| Crystal | Symmetry | System | Functional | Remark | Result |
|---|---|---|---|---|---|
| β-Ga2O3 | - | carbon replacing oxygen adjacent to germanium replacing gallium (C_O–Ge_Ga), most favourable atomic arrangement for each defect charge | HSE | not checked against measurements | change in formation energy at a hydrostatic volume change of -1.5% (charge -1, Fermi level at the valence band top) 135 meV; change in formation energy at a hydrostatic volume change of +1.5% (charge -1, Fermi level at the valence band top) -135 meV; change in formation energy at -2% biaxial strain in the (001) plane (charge -1, Fermi level at the valence band top) 290 meV; change in formation energy at +2% biaxial strain in the (001) plane (charge -1, Fermi level at the valence band top) -385 meV; change in formation energy at -1% strain under uniaxial stress along [100] (charge -1, Fermi level at the valence band top) 64 meV; change in formation energy at +1% strain under uniaxial stress along [100] (charge -1, Fermi level at the valence band top) -66 meV |
| amorphous Al2O3 bearing 7.2 OH groups per square nanometer | - | surface O atom (bonded to H and Al, and to Mg of the adsorbate; 0.2 Å below the adsorbate-free surface's top heavy atom) beside adsorbed MgCp2 (with a ligand detached from its metal), θ = 0.90 nm⁻² | r2SCAN+rVV10 | one small patch, and a learned potential made the glass; the surface is metastable, as it has a lower form; partly dissociated, with a bond stretched by over 18%; a bond of the surface opens | bond length O-H 0.96 Å; bond length O-Al 1.74 Å; bond length O-Mg (to the adsorbate) 2.03 Å |
| hexagonal Ru | P6_3/mmc | Mn randomly substituted for Ru, 12.0 per 100 host sites, ferromagnetic initial configuration, static lattice, directionally averaged, two-current model | PBEsol + Kubo-Greenwood | spin mixing could raise it; functionals differ widely on it; some moments ended antiparallel, which may not be the lowest order | residual resistivity 3.3 μΩ cm; residual resistivity per defect concentration 0.28 μΩ cm per % of sites |
| thermal ALD of CuAl on Al/Cu-terminated η2-CuAl(001) (axes b < c < a) from Cu(hfac)(cod), then AlH(CH3)2 | - | doses: 10 Pa for 2 s then 100 Pa for 10 s, with 5 s purges, cod: 1,5-cyclooctadiene, hfac: hexafluoroacetylacetonate | a mean-field microkinetic model on r2SCAN+rVV10//rev-vdW-DF2 (worse than guessing on published processes) | this model missed its lab check; the precursor already loosens a ligand as it lands; the model has no sink for the precursor's carbon, so any that stays limits growth; some by-products' volatility is assumed; saturation is unsure, as dense layers rebuild the surface; no growth of CuAl, with solid Al2O3 favoured; that may be false, as this functional puts deposition too far uphill; the co-reactant alone keeps depositing its own metal; not yet steady | net Al growth per cycle (100 °C) 0.020 atoms/nm²; net Cu growth per cycle (100 °C) 0.00 atoms/nm² |
| (101)-oriented alpha-cristobalite SiO2 with 4.9 Q3 Si-OH surface sites per nm² | - | band of the O-H stretch of hydrogen-bonded OH bonded to Si (one mode per cell) at the reacting site before the step O-MoCl4* + H2O → O-MoCl3(OH)* + HCl (earlier: MoCl5 binds at O-H and loses Cl as HCl), slab model with a cell area of 1.6 nm² | r2SCAN+rVV10 | such values missed their lab check in r2SCAN+rVV10 | harmonic wavenumber 3636 cm-1; harmonic wavenumber with D in place of H 2650 cm-1 |
| zinc-blende GaP | F-43m | Re on Ga's site | HSE | - | emission width at 300 K (hole capture at charge -1) 0.29 eV |
| wurtzite GaN | P63mc | Fe on Ga's site next to P on N's site, charge 0, spin 5/2, about C3v symmetry, nucleus: Ga with 4 N at 1.93 to 1.96 Å, 2.94 Å from the atom with the most spin, mean of 3 alike | DD-PBE0 on HSE06 geometries | the isotropic part lacks core polarization | isotropic ⁶⁹Ga hyperfine coupling a 7.12 MHz; axial ⁶⁹Ga hyperfine coupling b (A∥ = a + 2b) 0.92 MHz |
| an extra O atom in amorphous Ni60Nb40 | - | mean over cells, no tunneling | RPBE + harmonic transition-state theory on rescaled r2SCAN geometries and vibrations | not checked against measurements; an unconverged hop may be higher; a most stable site has a host atom moved to another place, and a lower one may have been missed; for H in metallic glasses such barriers are mostly above the measured ones; a learned potential made the glass; may be off by several orders of magnitude | log10 of the diffusivity in m²/s (25 °C) -33.1; log10 of the diffusivity in m²/s (100 °C) -27.8; log10 of the diffusivity in m²/s (400 °C) -18.4 |
| am-In2O3 | - | O atom (bonded to 4 In; 3.54 Å from the defect) at two interstitial H from a split H2 (charge 0; as one H on metal and a hydroxyl; the metals nearest to either H are In at 1.7 Å, In at 2.7 Å, In at 2.8 Å, In at 2.9 Å and In at 3.2 Å) | LAK on r2SCAN geometries | such values missed their lab check; a learned potential made the glass; includes a lasting rearrangement of the glass | quadrupole coupling C_Q of ¹⁷O 2.26 MHz |
| free-standing (010) slab of polar orthorhombic (Pca21) Hf0.5Zr0.5O2 with 8 cation layers | - | polarization along the c axis, alternating Hf/Zr layers, coverage of 2 H2O per 27 Å² on each surface | one-shot HSE06 on r2SCAN+rVV10 orbitals and geometries | not checked against measurements | energy relative to the bulk monoclinic (P21/c) phase and free H2O at 0 K 53.6 meV per cation |
| dissociation of adsorbed Al(C2H5)2F into adsorbed Al(C2H5)F and C2H5 on the Al-terminated (110) surface of D0₂₃ ZrAl3 | - | - | harmonic transition-state theory on rev-vdW-DF2 | this method missed its lab check on barriers | log10 of the forward rate constant in s⁻¹ (200 °C) 12.5; log10 of the forward rate constant in s⁻¹ (300 °C) 12.5; log10 of the forward rate constant in s⁻¹ (400 °C) 12.5; log10 of the backward rate constant in s⁻¹ (300 °C, per site at unit coverages) 11.1; log10 of the reaction probability per collision from the gas (300 °C) 0.0 |
| a-In-Ga-O (cation ratio In:Ga = 3:1) | - | In atom (bonded to 6 O; 3.31 Å from the defect) at an O vacancy holding two H (charge +2; as one H on metal and a hydroxyl; the missing O was bonded to 2 In and 2 Ga; nearest metals Ga at 1.8 Å, In at 2.4 Å, Ga at 2.4 Å, In at 2.4 Å and Ga at 3.4 Å) | HSE06 on r2SCAN geometries | such values missed their lab check, which had only other elements; a learned potential made the glass | quadrupole coupling C_Q of ¹¹⁵In 141 MHz |